With HSE06, we obtain for the (001) surface of Co4GaSe8 [F-43m] (15.0 Å film) a calculated energy band gap of 0.00 eV.